DFT results

| compound | symmetry | method | calculated smallest direct gap from G0W0 with spin-orbit coupling [eV] | calculated minimum direct gap minus fundamental gap from G0W0 with spin-orbit coupling [eV] |
|---|---|---|---|---|
| CsGeH3 | Cm | G0W0 from r²SCAN (with r²SCAN's spin-orbit coupling added) | 4.99 | 0.11 |
| Na3LuSb2F12 | Pc | G0W0 from r²SCAN (with r²SCAN's spin-orbit coupling added) | 7.67 | 0.01 |
| ilmenite-type TiSnO3 | R-3 | G0W0 from r²SCAN (with r²SCAN's spin-orbit coupling added) | 3.28 | 0.43 |
| CaZnAsH | P4/nmm | G0W0 from r²SCAN (with r²SCAN's spin-orbit coupling added) | 1.95 | 0.05 |
| CsLiTeO3 | R3m | G0W0 from r²SCAN (with r²SCAN's spin-orbit coupling added) | 6.12 | 0.00 |
| Tl4BaI6 | P4/mmm | G0W0 from r²SCAN (with r²SCAN's spin-orbit coupling added) | 2.76 | 0.09 |
| Tl2SeCl6 | Fm-3m | G0W0 from r²SCAN (with r²SCAN's spin-orbit coupling added) | 4.04 | 0.25 |
| tricalcium tungstate | P21/c | G0W0 from r²SCAN (with r²SCAN's spin-orbit coupling added) | 5.42 | 0.22 |
| Y2(CO3)2(SO4) | Fdd2 | G0W0 from r²SCAN (with r²SCAN's spin-orbit coupling added) | 8.80 | 0.09 |
| LiBaAgSe2 | P3m1 | G0W0 from r²SCAN (with r²SCAN's spin-orbit coupling added) | 2.43 | 0.00 |
| Tl3ReO5 | I4mm | G0W0 from r²SCAN (with r²SCAN's spin-orbit coupling added) | 3.44 | 0.35 |
| KLiCdSe2 | P3m1 | G0W0 from r²SCAN (with r²SCAN's spin-orbit coupling added) | 2.65 | 0.00 |
| Ba4N2IBr | R-3m | G0W0 from r²SCAN (with r²SCAN's spin-orbit coupling added) | 2.08 | 0.00 |
| SbSiSe3 | R-3 | G0W0 from r²SCAN (with r²SCAN's spin-orbit coupling added) | 1.10 | 0.00 |
| Te2O3F2 | Pmn21 | G0W0 from r²SCAN (with r²SCAN's spin-orbit coupling added) | 5.93 | 0.14 |
| Ba2RuH6 | Fm-3m | G0W0 from r²SCAN (with r²SCAN's spin-orbit coupling added) | 3.54 | 0.23 |
| GaZr2(PO4)3 | R-3c | G0W0 from r²SCAN (with r²SCAN's spin-orbit coupling added) | 7.31 | 0.06 |
| MgCd2TeO6 | P21/c | G0W0 from r²SCAN (with r²SCAN's spin-orbit coupling added) | 3.85 | 0.00 |
| NaBiW2O8 | I-4 | G0W0 from r²SCAN (with r²SCAN's spin-orbit coupling added) | 4.60 | 0.40 |
| tetragonal lead(II) titanate | - | G0W0 from r²SCAN (with r²SCAN's spin-orbit coupling added) | 3.89 | 0.58 |
| CsYSe4 | P4/nbm | G0W0 from r²SCAN (with r²SCAN's spin-orbit coupling added) | 2.43 | 0.66 |
| CsSiH3 | P21/m | G0W0 from r²SCAN (with r²SCAN's spin-orbit coupling added) | 4.05 | 0.26 |
| sodium metaantimonite | C2/c | G0W0 from r²SCAN (with r²SCAN's spin-orbit coupling added) | 2.98 | 0.04 |
| indium telluride chloride | Pnnm | G0W0 from r²SCAN (with r²SCAN's spin-orbit coupling added) | 2.76 | 0.00 |
| LiSbP2Se6 | P21 | G0W0 from r²SCAN (with r²SCAN's spin-orbit coupling added) | 2.24 | 0.08 |
| CdSnAsP | I212121 | G0W0 from r²SCAN (with r²SCAN's spin-orbit coupling added) | 0.63 | 0.00 |
| KHBr2 | P4/mbm | G0W0 from r²SCAN (with r²SCAN's spin-orbit coupling added) | 7.04 | 0.01 |
| CsTl7(TeO3)4 | P1 | G0W0 from r²SCAN (with r²SCAN's spin-orbit coupling added) | 3.77 | 0.02 |
| CsNaTe | Pnma | G0W0 from r²SCAN (with r²SCAN's spin-orbit coupling added) | 3.73 | 0.00 |
| BiAuO2 | Cmcm | G0W0 from r²SCAN (with r²SCAN's spin-orbit coupling added) | 1.70 | 0.72 |
| YSc3(BO3)4 | R32 | G0W0 from r²SCAN (with r²SCAN's spin-orbit coupling added) | 8.10 | 0.22 |
| alpha-germanium(II) telluride | - | G0W0 from r²SCAN (with r²SCAN's spin-orbit coupling added) | 0.91 | 0.29 |